TASK gives an As vacancy near the interface of Al2O3 on In0.5Ga0.5As(110) (5.0 Å into the In0.5Ga0.5As from interface 1, the upper (110) face of In0.5Ga0.5As against Al2O3, at a site bonded to 2 Ga + 2 In) (remark: one site in one model; one charge is only metastable; includes a wider rearrangement of the stack; the same calculation in HSE06 missed its lab check) an E(0/-1) − E$_{V}$, with E$_{V}$ of In$_{0.5}$Ga$_{0.5}$As of -0.03 eV.